Computed values

Formula; Symmetry; Case; Theory; Result
Ag5MgSr; I-4m2; H_i× center, 28-atom simulation cell, with respect to the elemental phases; SevenNet-l3i5 (machine-learned potential); defect formation enthalpy ΔHf 0.32 eV
Ni7Al; I4/mmm; -; GGA-PBEsol; bulk modulus K 217 GPa
AcFI2; -; 2D sheet; TASK; "calculated largest energy gap near the Fermi level 5.025 eV; calculated E_LUMO − E_HOMO 5.025 eV"
LuMoO6Ra2; I4/mmm; N_O center, substitution level 1/18; HSE; electronic density of states near the Fermi level (within about 0.4 eV) 0.297 states/eV per atom
ordered AgSnSi0.5Ge1.5Te4; C2/m; -; r²SCAN; "volumetric mass density 6.637 g/cc; mean nearest-neighbour distance 2.948 Å; length of lattice vector a 14.62 Å; cell parameter along the b axis 8.460 Å; lattice parameter c 8.490 Å; angle between the a and c axes of the conventional cell 125.0 degrees"
strontium orthovanadate; R-3m; In_Sr center (10-fold site), substitution level 1/6; HSE; calculated E_LUMO − E_HOMO 0.000 eV
CaCo2B2N; I4/mmm; -; AM05; "electronic density of states near the Fermi level (within about 0.4 eV) 0.760 states/eV per atom; near-EF spin polarization -6.09 %; maximum spin magnetic moment on a single atom 0.071 μB"
(110)-oriented As2Ga3Sb surface; Cmc21; slab thickness = 4.0 Å; r²SCAN; conduction band minimum below the vacuum level 3.61 eV